1. a-Al$_{2}$O$_{3}$ (7.2 OH/nm²), reaction Hthd → thd* + H* (by O-H scission; Hthd = 2,2,6,6-tetramethyl-3,5-heptanedione (enol)), A = 2.22 nm², P = 10 Pa: transition-state theory on optB88-vdW//r2SCAN+rVV10 (remark: r2SCAN+rVV10 missed its lab check on sticking probabilities; one patch of a glass that a learned potential made; the slab has a lower form; with estimated vibrations) log10 of the rate constant from the adsorbed state in s⁻¹ at 250 °C 3.7
2. clean C54-TiSi$_{2}$(001), surface Ti atom (bonded to 8 Si, and to Cl and Al of the adsorbate; 0.1 Å above the adsorbate-free surface's top heavy atom) beside reacted AlCl3 (inserted into a surface bond), surface coverage 0.64 nm⁻²: PBEsol ΔSCF on r2SCAN+rVV10 geometries (remark: its lab check passed, but had no case like this; the thin slab distorts; the surface is metastable, as it has a lower form; its calibration, in a metal, may not carry over; other products may be lower) BE(Ti 2p3/2) relative to the Fermi edge with single-line experimental calibration 454.09 eV
3. a-SiO$_{2}$ with 4.1 OH/nm², etch step (*O)2SiF(OH) + HF(g) + HF(g) → (*O)2SiF2 + HF(g) + H2O(g) (HF replacing OH, with a second HF as the proton's relay), site with one Si atom initially bonded to one F (1.59 Å) and three O (1.59, 1.61, 1.63 Å), 1.45 nm² surface cell: RPBE//r2SCAN+rVV10 (remark: not checked against measurements; one patch of a glass that a learned potential made; one site of one small amorphous model; the reference surface relaxed to a lower form; the surface is metastable, as it has a lower form) co-adsorption energy of both molecules before reaction (negative if bound) -0.37 eV, overall reaction energy, separated reactants to separated products -0.16 eV, reaction energy from the separated reactants to the adsorbed products, before desorption -0.31 eV, energy change on desorption of both gaseous products 0.15 eV
4. anatase TiO$_{2}$, substitutional Al on the Ti site adjacent to a H interstitial defect, charge 0, atom: Al with 6 O at 1.85 to 1.96 Å, part of the defect: HSE06 ΔSCF on r2SCAN geometries (remark: such values missed their lab check, which had only other elements) Al 2p binding energy minus that of aluminum substituting for titanium in charge state -1 0.11 eV
5. a-HfO$_{2}$ (6.7 OH/nm²), trimethoxy(phenyl)silane adsorbed, 1.19 nm² supercell: r2SCAN+rVV10 (remark: includes a surface proton's move; one patch of a glass that a learned potential made) change in the cell's dipole moment on adsorption (positive if its positive end points outward) 0.16 e Å, zero-point vibrational energy correction to E$_{ads}$ 0.07 eV, adsorption entropy from harmonic vibrational frequencies at 250 °C and 1 bar -263 J/(mol K)
6. low-density amorphous InGaZnO$_{4}$ (5.24 g/cm³) with one O atom replaced by F, O site originally coordinated by two Ga at 1.80 and 1.87 Å and one Zn at 1.95 Å: r2SCAN meta-GGA (remark: a learned potential made the glass; not checked against measurements; one site in one model) O vacancy filling energy relative to ½F$_{2}$ (q = 0 empty, q = +1 filled, E$_{F}$ at the CBM, negative if exothermic) -4.39 eV, O vacancy filling energy relative to ½F$_{2}$ (q = +2 empty, q = +1 filled, E$_{F}$ at the CBM, negative if exothermic) -4.07 eV
7. hydroxylated m-ZrO$_{2}$($\bar{1}$11), bridging OH coverage 4.5 nm⁻², bis(ethylcyclopentadienyl)ruthenium adsorbed on a full inhibitor layer of butanethiol (bound by BuSH + OH* → C4H9S* + H2O; 3.0 per nm²), 1.33 nm² supercell: transition-state theory on r2SCAN+rVV10 (remark: not checked against measurements; with estimated vibrations) activation energy of non-dissociative desorption at 250 °C (Arrhenius) 0.78 eV, lg(A/s⁻¹) for desorption of the undissociated molecule, T = 250 °C 18.2, log10 k$_{des}$ (k$_{des}$ in s⁻¹) for desorption of the intact molecule at 150 °C 8.9, log10 k$_{des}$ (k$_{des}$ in s⁻¹) for desorption of the intact molecule at 250 °C 10.7, log10 k$_{des}$ (k$_{des}$ in s⁻¹) for desorption of the intact molecule at 350 °C 11.9
8. bare Ru(0001), reaction RuO4 → RuO4* (between the inhibitors) at a full inhibitor layer of ethanethiol (bound by EtSH → C2H5S* + ½ H2; 6.3 per nm²), 1.57 nm² cell: optB88-vdW//r2SCAN+rVV10 (remark: not checked against measurements; the adsorbed precursor is ionized, so this holds only at about one per cell; the inhibitors move aside, over an unknown barrier; the top may be a constrained point on the way into the layer) energy barrier with respect to the adsorbed state 0.81 eV
9. gas-phase dissociative electron attachment e⁻ + Si(NH2)(OMe)2 → Si(NH2)(OMe)⁻ + OCH3: ωB97M-V//ωB97X-D3(BJ) (remark: not checked against measurements) 0 K thermochemical threshold energy 3.19 eV
10. the (311) twin boundary in C11b WSi2: r2SCAN meta-GGA minimum Si–Si separation 2.42 Å, minimum Si-W distance 2.43 Å, minimum W–W separation 2.67 Å
11. triclinic HfZrO$_{4}$ [#2], Fe interstitial defect, ordered alloy: r2SCAN with HSE06 band edges (remark: a lower state may be missing; less sure for a partly filled d or f shell; an unsure finite-size correction; the host's gap may be too narrow) (4+/3+) defect level above the top of the valence band 0.57 eV, (4+/3+) defect level below the bottom of the conduction band 4.81 eV
12. interstitial F at the coincidence interface of Al3Sc(111) with Ti-terminated TiN(111), one solute atom per 0.87 nm², matched at 1:4 surface cells, rotated by 0°, TiN strained by -3.4% and -3.4%: r2SCAN meta-GGA (remark: not checked against measurements; an idealized interface, with no sites tried inside the TiN) energy of the solute at its most stable segregation site minus that at an interstitial site in bulk Al$_{3}$Sc -0.73 eV
13. gas-phase dissociative electron attachment e⁻ + GaCl2(SMe) → GaCl(SMe) + Cl⁻: CCSD(T)//ωB97X-D3(BJ) (remark: not checked against measurements) 0 K thermochemical threshold energy 0.73 eV
14. an isolated pair of neutral Ca and Br atoms, lowest electronic state found, relative to the separate atoms: scalar-relativistic PBE0 (remark: not checked against measurements) two-body interaction energy at 0.25 Å separation 7672.4 eV, two-body interaction energy at 0.3 Å separation 5000.6 eV, two-body interaction energy at 0.35 Å separation 3455.1 eV, two-body interaction energy at 0.4 Å separation 2483.2 eV, two-body interaction energy at 0.45 Å separation 1763.5 eV, two-body interaction energy at 0.5 Å separation 1271.6 eV
15. surface reaction Al(CH$_{3}$)Br$_{2}$_ads → AlBr$_{2}$_ads + CH$_{3}$_ads over Mo(110): optB88-vdW//rev-vdW-DF2 (remark: the same calculation in rev-vdW-DF2 missed its lab check; a lower path, on which other bonds change too, may exist; only an estimate, as no saddle converged; a reactant or product has no intact minimum) saddle-point energy with respect to the gaseous reactant -0.08 eV
16. structurally rearranged NH$_{2}$- and NH-functionalized amorphous Si$_{3}$N$_{4}$ that has adsorbed 1.7 HF molecules per square nanometer, 1.16 nm² surface cell: r2SCAN+rVV10 (remark: a rebuilt layer, which a real surface needn't reach; from a provisional projection; one patch of a glass that a learned potential made) average H–N ICOHP of added H bonded to 1 N -8.87 eV, avg. H-N bond order from ICOBI, added H on 1 N 0.87